{"formula": "monolayer GeS on Pt(110)", "xc": "r2SCAN+rVV10", "remark": "the sheet didn't stay whole", "unrelaxed work of separation [J/m²]": 3.712, "spacing [Å]": 1.472, "work function of the contact [eV]": 5.429, "change of vacuum level on adding the sheet [eV]": -1.120}
{"formula": "Sc(10-10)–1L-SnS₂ interface", "xc": "r2SCAN+rVV10", "remark": "the sheet didn't stay whole", "unrelaxed work of separation [J/m²]": 11.578, "spacing [Å]": -0.794, "work function of the contact [eV]": 3.633, "change of vacuum level on adding the sheet [eV]": 1.393}